CaFe2AsN (No. 63) by r2SCAN => volume 14.4 Å³/atom
Pa8ZrS17 (No. 12) by r2SCAN => magnetic moment 0.38 μB/atom
W3MoSe4S4 (No. 156) by r2SCAN+rVV10 => energy above hull 29 meV/atom, cohesive energy 5.30 eV/atom, density 7.81 g/cm³, formation energy with spin-orbit coupling -0.753 eV/atom
HoNiSb2 (No. 129) by r2SCAN => electrons per atom (filled shells, Ho 5d) 2.3, band centre from the Fermi level (filled shells, Ho 5d) -2.95 eV, electrons per atom (filled shells, Ni 3d) 9.0, band centre from the Fermi level (filled shells, Ni 3d) -1.85 eV, electrons per atom (filled shells, Sb 5s) 1.6, band centre from the Fermi level (filled shells, Sb 5s) -9.79 eV
CsCeCu2Cl8 (No. 12) by r2SCAN+U => electron mass (along b) 3.7 m_e, electron mass (along a) 4.6 m_e
Ba2Pt2Sb (C2/c) by r2SCAN+rVV10 => electrons per atom (filled shells, Ba 5p) 6.0, band centre from the Fermi level (filled shells, Ba 5p) -13.63 eV, electrons per atom (filled shells, Pt 5d) 9.3, band centre from the Fermi level (filled shells, Pt 5d) -2.90 eV, electrons per atom (filled shells, Sb 5s) 1.8, band centre from the Fermi level (filled shells, Sb 5s) -9.52 eV
HfZrSbP (No. 186) by r2SCAN => reflectance (450 nm) 42 %, reflectance (550 nm) 45 %, reflectance (633 nm) 44 %, reflectance (650 nm) 45 %
Ba2Ca3Bi4 (No. 14) by r2SCAN+rVV10 => nearest neighbours (Ca–Bi) 3.09 Å, nearest neighbours (Bi–Bi) 3.17 Å, nearest neighbours (Ba–Bi) 3.43 Å
Ti2Fe3 (I4/mmm) by r2SCAN => colour CIELAB (L*) 76, colour CIELAB (a*) 0.00, colour CIELAB (b*) 0.00, colour CIELAB (C*) 1
Cs3Pb2Cl7 (I4/mmm) by r2SCAN shifted to the HSE06 gap+SOC => refractive index at long wavelengths 1.89, electronic permittivity 3.55, refractive index at 589 nm 2.08, birefringence at long wavelengths 0.043, birefringence at 589 nm 0.177, onset of direct absorption at 1 per μm 2.08 eV
CsMn4Cl9 (I41/a) by r2SCAN+U+rVV10 => gap slope with pressure -81.7 meV/GPa, theoretical gap slope with log volume 1.89 eV, theoretical least direct gap slope with log volume 1.70 eV, log moment slope with log volume 0.04, hydrostatic bulk modulus 23.2 GPa
YMg4Ag (No. 51) by r2SCAN (remark: metallic, and in good metals electrons carry most of the heat) => bulk over shear modulus 2.51, longitudinal sound speed 4.66 km/s, transverse sound speed 2.38 km/s, mean sound speed 2.66 km/s, Debye temperature 278 K, minimum lattice thermal conductivity 0.64 W/(m K)
NaAuTe (No. 194) by r2SCAN+rVV10 => permittivity at 633 nm (ε1) 7.8, permittivity at 633 nm (ε2) 4.2
C3H9Br3P2 (P21/c) by r2SCAN+rVV10 => electron effective mass 2.40 m_e
Sr2PtGe2 (No. 12) by r2SCAN => states at the Fermi level 0.45 per eV per atom
Ba2Sr3Ca2 (No. 12) by r2SCAN => shear modulus 7.3 GPa, Young's modulus 18.2 GPa, Poisson ratio 0.25, density 2.66 g/cm³, hydrostatic bulk modulus 11.9 GPa, universal anisotropy index 2.8